Computed values

v2-sregTM predicts that PuSi2 [I4_1/amd, tetragonal] (remark: not the ground state) has a mean density of states in a window of roughly ±0.2 eV centred on EF of 2.258 states/eV per atom, a spin polarization ratio near the Fermi energy of 77.68 % and a maximum site-projected spin moment of 5.084 μB.
DFT-PBEsol gives anti-CdI2-type Ta2C (ε_biax = -4.5% in the (10-10) plane, all other strains zero) a mean density of states in a window of roughly ±0.2 eV centred on EF of 0.265 states/eV per atom, a strain energy Es of 130.1 meV per atom and a mean biaxial stress (tension positive) of -37.54 GPa.
DFT-HSE06 predicts that CaSn2Bi2 [R-3m, rhombohedral] (under biaxial strain of -2% in the (10-10) plane) has a mean density of states in a window of roughly ±0.2 eV centred on EF of 0.060 states/eV per atom, a strain energy Es of 5.630 meV per atom and a mean biaxial stress (tension positive) of -1.440 GPa.
mBEEF predicts that Sr2AuSn [Amm2, orthorhombic] (lattice parameters set to Sr2AuAl values) has a mean density of states in a window of roughly ±0.2 eV centred on EF of 0.707 states/eV per atom and an average electron speed at the Fermi level of 3.780 10⁵ m/s.
TM gives InBi [P-6m2] (remark: doubtful: it relaxed to a cell whose proportions differ from the given one's by over 8%) a mean density of states in a window of roughly ±0.2 eV centred on EF of 0.534 states/eV per atom and an average electron speed at the Fermi level of 10.96 10⁵ m/s.
DFT-r2SCAN gives Ga4BAs4Sb [R3m, rhombohedral] (lattice parameters set to Ga4BP4Sb values) a mean density of states in a window of roughly ±0.2 eV centred on EF of 0.051 states/eV per atom.
MS0 gives CuZnGa2 [Cmcm, orthorhombic] (under biaxial strain of -1% in the (010) plane) a mean density of states in a window of roughly ±0.2 eV centred on EF of 0.235 states/eV per atom.
DFT-r2SCAN predicts that SnHg2F6 [P-62m, hexagonal] has a mean density of states in a window of roughly ±0.2 eV centred on EF of 0.092 states/eV per atom.
DFT-HSE06 gives Ba2Au3Sn4As [P-4m2, tetragonal] a mean density of states in a window of roughly ±0.2 eV centred on EF of 0.352 states/eV per atom.
DFT-r2SCAN predicts that TaMo2C2 [R-3m, rhombohedral] has a mean density of states in a window of roughly ±0.2 eV centred on EF of 0.459 states/eV per atom.
HSE12s predicts that BaIrO2 [Cmcm, orthorhombic] (under biaxial strain of +1% in the (010) plane) has a mean density of states in a window of roughly ±0.2 eV centred on EF of 0.368 states/eV per atom, a strain energy Es of 1.917 meV per atom and a mean biaxial stress (tension positive) of 1.747 GPa.
r2SCAN+rVV10 gives MoTaS2Se2 [P-6m2, hexagonal] (ε_biax = +1.6% in the (0001) plane, all other strains zero) a mean density of states in a window of roughly ±0.2 eV centred on EF of 0.456 states/eV per atom.
DFT-r2SCAN predicts that NbWMo [C2/m] (remark: doubtful: the average over energy may be far from the value at the Fermi level itself, and can even change the other way) has a mean density of states in a window of roughly ±0.2 eV centred on EF of 0.467 states/eV per atom.
vdW-DF-C09 predicts that orthorhombic Ag3Sn (ε_biax = +2% in the (100) plane, all other strains zero) has a mean density of states in a window of roughly ±0.2 eV centred on EF of 0.293 states/eV per atom.
DFT-PBEsol gives CrPd4Au3 [I4/mmm, tetragonal] a mean density of states in a window of roughly ±0.2 eV centred on EF of 0.733 states/eV per atom, a spin polarization ratio near the Fermi energy of 58.75 %, a maximum site-projected spin moment of 3.017 μB, a magnetocrystalline anisotropy energy E_MCA (positive favors an easy axis) of -0.126 meV per atom, an E_MCA/V (easy axis positive) of -1.323 MJ/m³ and a μ_orb of the most magnetic element of 0.006 μB.
DFT-PBEsol predicts that Ba3LaCu4 [P4/mmm, tetragonal] (lattice parameters set to Ba3LaAu4 values) has a mean density of states in a window of roughly ±0.2 eV centred on EF of 0.948 states/eV per atom.
DFT (LDA) gives Ru6PtNi2 [P-3m1, trigonal] (pressure: 3 GPa) a mean density of states in a window of roughly ±0.2 eV centred on EF of 1.270 states/eV per atom.
DFT-HSE06 gives Zr6RuSi2 [P-62m, hexagonal] (lattice parameters set to Zr6RuGa2 values) a mean density of states in a window of roughly ±0.2 eV centred on EF of 0.782 states/eV per atom.
DFT (LDA) predicts that TiGa7 [Fm-3m, cubic] (under biaxial strain of -0.5% in the (001) plane) has a mean density of states in a window of roughly ±0.2 eV centred on EF of 0.536 states/eV per atom.
LAK gives Ag5Li3 [P4/mmm, tetragonal] (pressure: 6 GPa) a mean density of states in a window of roughly ±0.2 eV centred on EF of 0.307 states/eV per atom.
DFT-PBEsol gives BaSrCaLaTe4 [P2/m] a mean density of states in a window of roughly ±0.2 eV centred on EF of 0.323 states/eV per atom, a GH of 22.80 GPa, a Young's modulus (Voigt–Reuss–Hill average) of 57.83 GPa, a Hill-averaged Poisson ratio of 0.268, a longitudinal wave speed cL in a polycrystal of 3.636 km s⁻¹ and a polycrystalline transverse sound velocity of 2.047 km s⁻¹.
AM05 gives PbZnTe2 [R-3m] (at 0.5 GPa) a mean density of states in a window of roughly ±0.2 eV centred on EF of 0.201 states/eV per atom and an average electron speed at the Fermi level of 5.552 10⁵ m/s.
MS2 gives Rh8Cu [I4/mmm] (at 16 GPa) a mean density of states in a window of roughly ±0.2 eV centred on EF of 1.467 states/eV per atom.
vdW-DF-cx predicts that LuAuSi [P-6m2] (+0.75% uniaxial strain along [0001]) has a mean density of states in a window of roughly ±0.2 eV centred on EF of 0.278 states/eV per atom.